Simulation summary

The reaction O-AlMe(OiPr)* + NH3 → O-AlMe(NH2)* + iPrOH (co-reactant's ligand exchange; following O-H* + AlMe2(OiPr) → O-AlMe(OiPr)* + CH4; the grafted Al is bonded to one O and one OH of the surface) on α-cristobalite SiO2(101) with 4.9 single silanols per nm² (1.63 nm² cell) was studied in r2SCAN+rVV10 (remark: not checked against measurements; includes a rearrangement of the surface), where its adsorption energy before reaction (negative if bound) equals -0.83 eV.